Simulation summary

Within r²SCAN, Si and Ti on each other's sites in Ti5Si4 (Pnma) (charge: 0) is found to have a close anti-site pair energy of 4.09 eV.

Within r2SCAN+rVV10 with HSE06 band edges, Se vacancy in Ba3InSe4Br (I4/mcm) is found to have a charge-state transition level (+2/0) referenced to the VBM of 1.22 eV and a charge-state transition level (+2/0) under the CBM of 1.93 eV.

Within r²SCAN, a random alloy of AlP0.369As0.631 (F-43m) is found to have a mean nearest-neighbor Al–P bond distance of 2.39 angstrom and a mean nearest-neighbor Al–As bond distance of 2.45 angstrom.

The (10$\bar{1}$3) facet of trigonal BiSiTe$_3$ (P$\bar{3}$1m, #162) (Te termination above Te, a half layer of Si$_2$Te$_2$, Bi, Te and Te, from the bulk band edges) was studied in HSE, where its E$_{vac}$ − E$_{VBM}$ equals 5.19 eV.

Within r2SCAN with HSE06 band edges, a Ce dopant on a Zn site in ilmenite-type ZnTiO$_3$ (R$\bar{3}$, #148) is found to have an emission linewidth at room temperature for hole capture by the +1 charge state of 0.56 eV.

Within r2SCAN with HSE06 band edges, a Pd monovacancy in orthorhombic Nb$_2$Pd$_3$Se$_8$ (Pbam, #55) (site 2a at 0 0 0) is found to have an E$_{ZPL}$ (hole capture, initial charge -1) of 0.62 eV, a relaxation energy E$_{rel}$ (hole capture, initial charge -1) of 0.08 eV, a luminescence band maximum for radiative capture of a hole by the defect with charge -1 of 0.54 eV and an emission linewidth at room temperature for hole capture by the -1 charge state of 0.15 eV.

Within r2SCAN+U, the (10-12) surface of MnPdTeO6 (P-31c) (ending in 2 O over 2 O and PdTe) is found to have a surface energy of 1.08 J/m².

Within HSE, the (001) surface of NaNd2IrO6 (P21/c) (ending in 2 O over NaIr, from the bulk band edges) (remark: 4f levels left out) is found to have a conduction band minimum below the vacuum level of 4.20 eV.